First-principles data

Formula	Space group	Case	Theory	Remark	Result
zinc-blende InP	F-43m	Cd on In's site next to O on P's site, charge 0, C3v symmetry, local vibrational mode: the 2nd highest of 2, in a phonon gap	r2SCAN	its lab check passed, but had no case like this; the structure may be metastable in r2SCAN	ν_harm(¹⁸O) − ν_harm(¹⁶O) for isotopic substitution of the defect O -10.0 1/cm
monoclinic HfO2	P21/c	Si on Hf's site next to interstitial F, charge -1, C1 symmetry, local vibrational mode: the 2nd highest of 4, mainly a stretch of O-Si	r2SCAN	its lab check passed, but had no case like this	harmonic vibrational frequency shift on substituting ³⁰Si for the defect's ²⁸Si -12.7 1/cm; harmonic isotopic shift on replacing ¹⁶O with ¹⁸O at a site 1.60 Å from the defect's Si -19.9 1/cm
4H-SiC	P63mc	interstitial C next to interstitial H, 4H polytype, charge +1, Cs symmetry, local vibrational mode: the highest of 6, mainly a stretch of C-H	r2SCAN	-	H→D isotope shift of the defect's harmonic vibrational frequency -790.8 1/cm; H/D wavenumber ratio in the harmonic approximation on deuteration of the defect 1.366; harmonic isotope shift ν(¹³C) − ν(¹²C) for substitution of the defect C atom -7.7 1/cm
HfO4Zr	#7	H_i-Si_Hf, polar orthorhombic phase, Hf and Zr in alternate (001) planes, charge +1, C1 symmetry, local vibrational mode: the 2nd highest of 2, a bend or wag of H across its bond to O	r2SCAN	the structure may be metastable in r2SCAN	H→D isotope shift of the defect's harmonic vibrational frequency -308.0 1/cm; H/D wavenumber ratio in the harmonic approximation on deuteration of the defect 1.353; harmonic isotopic shift on replacing ¹⁶O with ¹⁸O at a site 0.98 Å from the defect's H -3.4 1/cm
α-quartz O2Si	-	P_Si-B_Si, charge 0, C1 symmetry, local vibrational mode: the 5th highest of 6, in a phonon gap	r2SCAN	its lab check passed, but had no case like this	harmonic vibrational frequency shift on substituting ¹⁰B for the defect's ¹¹B 8.3 1/cm
β-N4Si3	-	P_Si-P_Si, charge 0, Cs symmetry, local vibrational mode: the highest of 4, mainly a stretch of N-P	r2SCAN	-	harmonic wavenumber shift Δν for ¹⁵N-for-¹⁴N substitution at one nitrogen atom 1.54 Å from the defect's phosphorus -31.1 1/cm
sinoite (N2OSi2)	-	H_i-N_O, charge 0, Cs symmetry, local vibrational mode: the 2nd highest of 2, a bend or wag of H across its bond to N	r2SCAN	may lie within the host's longitudinal optical band	change in harmonic vibrational frequency on ¹⁵N labelling of the ¹⁴N atom of the defect -9.1 1/cm
diamond cubic Si	#227	C_i-B_Si, charge 0, C2v symmetry, local vibrational mode: the 2nd highest of 4	r2SCAN	-	harmonic isotope shift ν(¹³C) − ν(¹²C) for substitution of the defect C atom -24.8 1/cm
bixbyite In2O3	-	C_O-C_O, charge +4, C1 symmetry, local vibrational mode: the 3rd highest of 6 found about its light atoms	r2SCAN	its lab check passed, but had no case like this; further local modes may be missing	harmonic vibrational frequency shift on substituting ¹³C for both ¹²C atoms of the defect -12.7 1/cm
zincblende GeSi	-	C_i defect, an ordered alloy, charge -1, Cs symmetry, local vibrational mode: the 2nd highest of 3, mainly a stretch of Ge-C	r2SCAN	-	harmonic isotope shift ν(¹³C) − ν(¹²C) for substitution of the defect C atom -24.3 1/cm
baddeleyite (O2Zr)	-	Ti_Zr-C_O, charge +2, at a 3-fold site of O, C1 symmetry, local vibrational mode: the only one	r2SCAN	its lab check passed, but had no case like this	harmonic isotope shift ν(¹³C) − ν(¹²C) for substitution of the defect C atom -23.0 1/cm
β-Ga2O3	C2/m	N on O's site, charge +2, at a 3-fold site of O, C1 symmetry, local vibrational mode: the only one, mainly a stretch of O-N	r2SCAN	its lab check passed, but had no case like this	change in harmonic vibrational frequency on ¹⁵N labelling of the ¹⁴N atom of the defect -20.3 1/cm; harmonic isotopic shift on replacing ¹⁶O with ¹⁸O at a site 1.37 Å from the defect's N -25.9 1/cm